Calculated properties

| compound | method | remark | result |
|---|---|---|---|
| hydrogen interstitial in melt-quenched amorphous InGaZnO<sub>4</sub> (3 K/ps) | DFT (r2SCAN) | a learned potential made the glass; not checked against measurements; the RPA puts such levels lower in energy | standard deviation across defect sites of the +1/-1 thermodynamic transition level (non-hydride configurations excluded at charge -1) 0.16 eV |
| H_O (one H on an O site) in amorphous In-Ga-Zn oxide with In:Ga:Zn = 1:1:4 | HISS | a learned potential made the glass; not checked against measurements; some of its traps are shallow in r2SCAN, and may ionise in a larger cell | standard deviation of the (+1/-1) charge transition level over sites 0.19 eV; spread (1σ) of the +1/-1 defect transition level over sites, once any downhill hop has occurred in each charge state 0.20 eV |